DFT results

second intermediate in the aqueous cleavage of the Si-Si bond of SiF3-SiH2PH2 (a cluster model of phosphorus-doped silicon) by F⁻, 3 further explicit waters, etchant at 1 mol/L, associative path; at this point: adduct; B3LYP-D4/C-PCM; Si-Si bond distance (bond to the leaving group) 2.391 Å; new Si–O bond length 2.012 Å; angle subtended at the central atom by the added group and the leaving group 90 degrees
transition state in the aqueous oxidation of the Si-Si bond of SiH(OSiH3)(SiH3)-SiH3 (a cluster model of silicon's native oxide) by ClO⁻, 3 further explicit waters, etchant at 1 mol/L, one-step oxidation; at this point: 2 Si-O bonds form, Si-Si breaks and O-Cl breaks; B3LYP-D4/C-PCM; Si-Si bond distance (bond to the leaving group) 2.358 Å; absolute value of the imaginary frequency 102 cm⁻¹; Si-O distance (forming bond) 2.322 Å; entering group–reaction centre–leaving group angle 77 degrees